{"formula": "CoYGe2", "sg": "Cmcm", "xc": "DFT (r2SCAN)", "magnetic moment [μB per atom]": 0.0}